DFT results

According to rev-vdW-DF2, the reaction Ir(CH2CHCHCH2)(Cp)* + O* → Ir(CH2CHCCH2)(Cp)* + OH* on Ir(111) precovered with 7.4 O per nm² (1.61 nm² cell) (remark: this method missed its lab check on clean surfaces' barriers; the barrier may be too high, as the path starts above the reactants' lowest state; a lower path, on which other bonds change too, may exist) has a reaction barrier referenced to the separately adsorbed reactants of 1.57 eV.
According to optB88-vdW//rev-vdW-DF2, the reaction Al(CH3CH(CH2)CH3)3Br* + ZrBr3* → Al(CH3CH(CH2)CH3)2Br* + Zr(CH3CH(CH2)CH3)Br3* on Al-terminated D023-ZrAl3(110) (remark: the same calculation in rev-vdW-DF2 missed its lab check) has a reaction barrier referenced to the separately adsorbed reactants of 0.65 eV.